monoclinic ordered InHf0.5Zr0.5F5 (Cm) by LDA+U => theoretical smallest direct gap 3.577 eV
Hg3ZnS4 (Amm2) by PBEsol => volume 23.8 Å³ per atom